Compound, Symmetry, Theory, Result
RhAg2Ga8, "C2/m, monoclinic", r2SCAN, real part of the dielectric function at 633 nm -10; imaginary part of the relative permittivity at 633 nm 40
ZnCoP2O7, "P2_1/c, monoclinic", HSE06, theoretical band gap 4.90 eV
TiCu3Au4, "Pmma, orthorhombic", r2SCAN, volume per atom 15.1 A^3/atom
Tl3YU2Se6, C2/m, r2SCAN+rVV10, E_f -1.33 eV/atom
La2Co3IrP4, "P-4m2, tetragonal", r2SCAN, K0 152 GPa
YSc5Se6, "C2/m, monoclinic", r2SCAN, reflectance (λ = 450 nm) 7 %; reflectance (λ = 550 nm) 41 %; reflectance (λ = 633 nm) 64 %; reflectance (λ = 650 nm) 67 %
Ni3Cu, "R-3m, rhombohedral", r2SCAN, zz component of the Ni electric-field-gradient tensor in its principal axis system -1.13 ×10²¹ V/m²; (Vxx − Vyy)/Vzz at the Ni site 0.25; magnitude of the Ni quadrupole coupling constant 4.43 MHz; highest Ni NQR frequency 2.24 MHz; zz component of the Cu electric-field-gradient tensor in its principal axis system -0.17 ×10²¹ V/m²; (Vxx − Vyy)/Vzz at the Cu site 0.00
Cs3RbTl2F9, "P-3m1, trigonal", r2SCAN, real part of the dielectric function at 633 nm 1.8; imaginary part of the relative permittivity at 633 nm 0.74